trigonal ordered CoSe$_{0.5}$S$_{1.5}$ (P$\bar{3}$m1) by r²SCAN+rVV10 -> electric field gradient V$_{zz}$ at Se 2.46 ×10²¹ V/m², quadrupole asymmetry parameter for selenium 0.47, electric field gradient V$_{zz}$ at S -1.54 ×10²¹ V/m², quadrupole asymmetry parameter for sulfur 0.06, magnitude of e²qQ/h at the S site 2.58 MHz, highest pure quadrupole resonance frequency of sulfur 1.29 MHz